Calculated properties

lutetium scandium oxide (LuScO3) (space group R3m), keeping the GaScO3 lattice
functional: DFT (r2SCAN)
average nearest-neighbor distance: 2.008 angstrom
mean Lu-site bond distance (CN = 6): 2.176 angstrom

Ga4NP2Sb (space group Pmm2)
functional: DFT-PBEsol
formation energy from the elements: -0.14 eV atom⁻¹

Si3GeSn2 (space group P3m1), -3% isotropic strain within the (0001) plane
functional: AM05
N(E) within ~0.4 eV of E_F: 0.202 states/eV per atom

TiPt3SiGe (space group P-6m2)
functional: PBEsol+SOC
N(E) within ~0.2 eV of E_F: 0.630 states/eV per atom
highest spin magnetic moment among all atomic sites: 0.301 Bohr magnetons
maximum absolute local orbital moment: 0.027 Bohr magnetons